With PBEsol, we obtain for Ba2TiSnO6 (Amm2) a lowest zone-centre optic mode frequency (negative when imaginary) of 95.03 cm^-1, a direction-averaged optical dielectric constant of 5.116 and a static refractive index n(0) averaged over directions of 2.262.

With PBE, we obtain for lanthanum copper oxysulfide (LaCuOS) (P4/nmm) (biaxially strained by +0.5% in the (110) plane) a lowest zone-centre optic mode frequency (negative when imaginary) of 58.19 cm^-1, a direction-averaged optical dielectric constant of 7.356 and a static refractive index n(0) averaged over directions of 2.712.